| crystal | space group | functional | result |
|---|---|---|---|
| Be2 C3 W2 | R3̄m, #166 | r2SCAN meta-GGA | crystal density 11.53 g/cc; formation energy with respect to competing phases 93 meV/atom; cohesive energy 6.76 eV atom⁻¹; N(E_F) 0.11 per eV per atom |
| C1 Cl2 N2 S2 | Fmm2, #42 | r²SCAN+D4 | crystal density 1.92 g/cc; formation energy with respect to competing phases 273 meV/atom |